CsRbPdSe2 (C2/m), ordered C2/m structure with 43% unlike-atom pairs by r2SCANh (remark: doubtful: it includes the strain energy of another functional's geometry) -> configurational energy relative to the ordered C2/m structure containing 71% unlike pairs -3.786 meV atom⁻¹